DFT results

According to r²SCAN+rVV10, MgAlSbSe(01-15) surface [No. 160] (remark: may be polar) has a surface energy σ of 0.9 J m-2. At the r2SCAN level, the (11-20) surface of LaMgPd [P-62m] shows a surface energy σ of 0.9 J m-2. At the r2SCAN level, the (10-12) surface of ZrBeSi [P63/mmc] shows a surface energy σ of 2.1 J m-2. According to r2SCAN, ScGa3Al2(01-11) surface [No. 164] has a surface energy σ of 0.9 J m-2. According to r²SCAN+rVV10, PbSnP4N8(011) surface [No. 7] (remark: may be polar) has a surface energy σ of 1.3 J m-2. At the PBEsol level, Mn3ZnB4(001) surface [No. 47] shows a surface energy σ of 1.9 J m-2. According to r2SCAN, La5Th3Ge6(10-11) surface [No. 146] has a surface energy σ of 1.1 J m-2. At the r2SCAN level, TaWMoAl(102) surface [No. 47] shows a surface energy σ of 2.9 J m-2.